Calculations on Sb2OSe2 (No. 12) (at 300 K) with r2SCAN+rVV10 yield a 50% quantile of the κ_L-weighted phonon frequency distribution of 41 cm-1 and a 90% quantile of the κ_L-weighted phonon frequency distribution of 285 cm-1.

With r²SCAN, we obtain for Ba3Al10TiO20 (No. 12) (at 600 K) a 50% quantile of the κ_L-weighted phonon frequency distribution of 54 cm-1 and a 90% quantile of the κ_L-weighted phonon frequency distribution of 395 cm-1.

Calculations on ZrS3 (No. 11) (at 300 K) with r2SCAN+rVV10 yield a 50% quantile of the κ_L-weighted phonon frequency distribution of 65 cm-1 and a 90% quantile of the κ_L-weighted phonon frequency distribution of 153 cm-1.

Calculations on MgGeB2O6 (No. 15) (at 300 K) with r²SCAN yield a 50% quantile of the κ_L-weighted phonon frequency distribution of 88 cm-1 and a 90% quantile of the κ_L-weighted phonon frequency distribution of 232 cm-1.